crystal; symmetry; system; method; energy of substitution [eV]
ordered Hf0.5Ti0.5O2; Pmc21; In substituting for Ti (In_Ti), site fraction 1/4; DFT (PBEsol); 6.94